First-principles data

formula  symmetry  case  method  bond length N-B (the shortest at the defect) [Å]
wurtzite aluminium nitride  P6$_3$mc  B dopant on an Al site adjacent to a N self-interstitial (B$_\text{Al}$–N$_\text{i}$), charge state -1, Cs symmetry  HSE06 at r²SCAN's lattice  1.470